At the ωB97X-D3(BJ) level, gaseous SnH (name: tin monohydride) shows a zero-point energy of 0.109 eV and a harmonic wavenumber of 1759 cm-1. At the ωB97X-D3(BJ) level, gaseous AlH2(SMe)⁻ (doublet, anion of: dihydrido(methanethiolato)aluminium) shows a zero-point energy of 1.387 eV, a lowest harmonic wavenumber of 99 cm-1 and a highest harmonic wavenumber of 3122 cm-1.